formula, space group, case, theory, remark, result
Ga4Al2P3As3, P3m1, "Ge substituting for P (site 3 of 3), 1 in 9", HSE06 hybrid DFT, doubtful, total magnetization of the cell 0.000 μ_B; highest spin moment of any atom 0.000 μ_B
trigonal Mo2S2SeTe, "P3m1, no. 156", "P on the Te site, 1 in 4", DFT-LDA, -, calculated max. energy gap near EF 0.450 eV; calculated highest occupied to lowest unoccupied eigenvalue gap 0.000 eV
2H Cu3Al martensite, -, "neutral Al-site vacancy, 32-atom cell", r2SCAN meta-GGA, -, density of electronic states g(E) within roughly 0.4 eV on either side of the Fermi level 0.296 states/eV per atom
GeS2-II, -, "neutral Li interstitial defect, 30-atom cell", DFT (PBEsol), -, maximum host-atom displacement 0.161 Å
monoclinic FeNiB2, "P2_1/m, no. 11", "neutral B-site vacancy (site 2 of 2), 32-atom cell", DFT (PBEsol), -, density of electronic states g(E) within roughly 0.4 eV on either side of the Fermi level 0.523 states/eV per atom; spin polarization near the Fermi level -24.35 %; total magnetization of the cell 3.369 μ_B; highest spin moment of any atom 0.967 μ_B
orthorhombic AlBN2, "Pmc2_1, no. 26", "(010) surface, 20.1 Å film", r2SCAN meta-GGA, -, mean NN distance 1.657 Å; z_max − z_min of the slab's atomic positions 18.14 Å; shortest interatomic distance 1.557 Å
monoclinic Cd3ZnS2Se2, "Pm, no. 6", "Ga on the Cd site (site 3 of 3), 1 in 12", DFT (PBE), -, calculated max. energy gap near EF 0.549 eV; calculated highest occupied to lowest unoccupied eigenvalue gap 0.000 eV
monoclinic MgV2O6, "C2/m, no. 12", "neutral O-site vacancy (2-fold site), 27-atom cell, from the pure elements", DFT-LDA, doubtful: it includes the strain energy of another functional's geometry, E_form 4.89 eV